First-principles data

Task: estimate the r2SCAN on r2SCAN+rVV10 geometries result for a C atom (bonded to 3 H and Si; one of 3 alike) of intact adsorbed SiMe3F on amorphous Al2O3 with 7.2 OH per nm² (coverage 0.90 per nm²) (remark: one small patch, and a learned potential made the glass; the surface is metastable, as it has a lower form).
Answer: ground-state Bader charge of C -0.75 e, QTAIM charge of C in the presence of the core hole, including the hole's charge -1.41 e, Bader electron gain ΔN of the adsorbate in response to core ionization (overestimates the transferred charge) 0.06 and initial-state ΔBE(C 1s) range across like atoms (max − min) 0.40 eV

Q: What does r2SCAN on r2SCAN+rVV10 geometries give for a C atom (bonded to O and 2 C) of intact adsorbed acetone on Mo(110), with half a layer of O in threefold hollows (2×1) (coverage 0.89 per nm²)?
A: The ground-state Bader charge of C is 0.82 e, the QTAIM charge of C in the presence of the core hole, including the hole's charge is -0.33 e and the Bader electron gain ΔN of the adsorbate in response to core ionization (overestimates the transferred charge) is 1.18.

Q: What does r2SCAN on r2SCAN+rVV10 geometries give for a C atom (in C10H24N3W; bonded to 3 H and N; one of 2 alike) of reacted W(NtBu)2(NMe2)2 (split into C10H24N3W (on Ru) and C2H6N (on Ru)) on clean Ru(0001) (adsorbate coverage of 0.63 per nm²) (remark: other products may be lower)?
A: The ground-state Bader charge of C is 0.37 e, the QTAIM charge of C in the presence of the core hole, including the hole's charge is -0.77 e, the Bader electron gain ΔN of the adsorbate in response to core ionization (overestimates the transferred charge) is 0.62 and the initial-state ΔBE(C 1s) range across like atoms (max − min) is 0.11 eV.

Task: estimate the r2SCAN on r2SCAN+rVV10 geometries result for a C atom (in a molecule with no bond to the surface; bonded to 2 H, O and C; one of 4 alike) of intact adsorbed Si(OEt)4 on α-cristobalite SiO2(101) slab with single (Q3) silanols at a coverage of 4.9 nm⁻² (adsorbate coverage of 0.61 per nm²).
Answer: ground-state Bader charge of C 0.51 e, QTAIM charge of C in the presence of the core hole, including the hole's charge -0.59 e, Bader electron gain ΔN of the adsorbate in response to core ionization (overestimates the transferred charge) 0.04 and initial-state ΔBE(C 1s) range across like atoms (max − min) 0.32 eV

Task: estimate the r2SCAN on r2SCAN+rVV10 geometries result for a C atom (bonded to 3 H and N; one of 10 alike) of intact adsorbed Ta(NMe2)5 on Si(100)-2×1 surface saturated with H–Si–Si–OH dimers, all oriented the same way within a row (adsorbate coverage of 0.85 per nm²).
Answer: ground-state Bader charge of C 0.52 e, QTAIM charge of C in the presence of the core hole, including the hole's charge -0.75 e, Bader electron gain ΔN of the adsorbate in response to core ionization (overestimates the transferred charge) 0.10 and initial-state ΔBE(C 1s) range across like atoms (max − min) 0.57 eV

Task: estimate the r2SCAN on r2SCAN+rVV10 geometries result for a C atom (bonded to 3 H and Si; one of 3 alike) of intact adsorbed SiMe3(NMe2) on a-HfO2 with OH coverage of 6.7 nm⁻² (adsorbate coverage of 0.84 per nm²) (remark: one small patch, and a learned potential made the glass).
Answer: ground-state Bader charge of C -0.68 e, QTAIM charge of C in the presence of the core hole, including the hole's charge -1.38 e, Bader electron gain ΔN of the adsorbate in response to core ionization (overestimates the transferred charge) 0.08 and initial-state ΔBE(C 1s) range across like atoms (max − min) 0.31 eV

Task: estimate the r2SCAN on r2SCAN+rVV10 geometries result for a C atom (bonded to 3 H and C; one of 2 alike) of intact adsorbed iPrOH on amorphous InGaZnO4 with 6.9 OH per nm² (coverage 0.86 per nm²) (remark: one small patch, and a learned potential made the glass; the surface is metastable, as it has a lower form).
Answer: ground-state Bader charge of C 0.02 e, QTAIM charge of C in the presence of the core hole, including the hole's charge -1.11 e and Bader electron gain ΔN of the adsorbate in response to core ionization (overestimates the transferred charge) 0.10

Task: estimate the r2SCAN on r2SCAN+rVV10 geometries result for a C atom (bonded to 3 H and O; one of 4 alike) of intact adsorbed Hf(OMe)4 on 4H-SiC(0001) surface with one OH bonded to each topmost Si atom (adsorbate coverage of 1.02 per nm²) (remark: an idealized termination).
Answer: ground-state Bader charge of C 0.52 e, QTAIM charge of C in the presence of the core hole, including the hole's charge -0.57 e, Bader electron gain ΔN of the adsorbate in response to core ionization (overestimates the transferred charge) 0.11 and initial-state ΔBE(C 1s) range across like atoms (max − min) 0.10 eV